With r2SCAN+rVV10, we obtain for amorphous Nb93Ta7 oxide (remark: a learned potential made the glass) a cation coordination number (mean) of 5.536, an average bond distance of 1.959 Å and an energy of formation ΔE_f of -2.843 eV per atom.